Calculated properties

PBEsol gives Zn at the Σ17 (530)[001] STGB in bcc Mo (one solute atom per 0.87 nm²) (remark: only its sign in r2SCAN was checked against measurements) a Rice-Wang change in work of separation per solute atom, solute at its most stable site on either fracture surface (negative if embrittling) of -1.33 eV.
PBEsol predicts that Mg at the fcc Cu Σ13 (510)[001] symmetric tilt boundary (one solute atom per 0.98 nm²) (remark: only its sign in r2SCAN was checked against measurements) has a free-surface minus interface segregation energy per solute atom (Rice-Wang, negative = embrittling), with the solute at its as-cleaved surface site of 0.22 eV.
r2SCAN predicts that hcp Ru (20$\bar{2}$1)[1$\bar{2}$10] symmetric tilt grain boundary containing Cu (one solute atom per 0.72 nm²) (remark: only its sign was checked against measurements; the host has moments that may be an artifact) has a Rice-Wang change in work of separation per solute atom, solute at its most stable site on either fracture surface (negative if embrittling) of -0.63 eV and a work of separation with solute minus that without, per area (solute at the most stable site of either fracture surface) of -0.14 J m-2.
RPBE predicts that Sn segregated to the coincidence interface between Mo(001) and TiN(001) (one solute atom per 0.79 nm², matched at 8:9 surface cells, rotated by 45°, TiN strained by -0.7% and -0.7%) (remark: the same calculation in r2SCAN missed its lab check; an idealized interface, with no sites tried inside the TiN) has a solute-induced change in the work of separation per solute atom in the Rice-Wang model, solute on the TiN side after fracture (negative = embrittling) of 1.12 eV.
RPBE predicts that W substituting for Al at the Σ3 (111)[1-10] symmetric tilt grain boundary in CsCl-type RuAl (one solute atom per 0.62 nm²) (remark: not checked against measurements; the fracture surfaces are metastable) has a Rice-Wang change in work of separation per solute atom, solute at its most stable site on either fracture surface (negative if embrittling) of -0.74 eV.
RPBE predicts that S at the Σ5 (001) twist grain boundary in fcc Ir (one solute atom per 0.74 nm²) (remark: only its sign in r2SCAN was checked against measurements) has a Rice-Wang change in work of separation per solute atom, solute at its most stable site on either fracture surface (negative if embrittling) of -3.55 eV.
r2SCAN gives a S_Ni substitutional defect at the Σ7 (321)[$\bar{1}$11] symmetric tilt GB in NiAl (CsCl type) (one solute atom per 0.92 nm²) (remark: not checked against measurements) a free-surface minus interface segregation energy per solute atom (Rice-Wang, negative = embrittling), with the solute at its as-cleaved surface site of -1.96 eV, a ΔW$_{sep}$ (solute at its as-cleaved surface site) of -0.34 J m-2 and an E$_{seg}$^FS (substitutional in bulk NiAl → as-cleaved surface site, negative = bound) of -3.62 eV.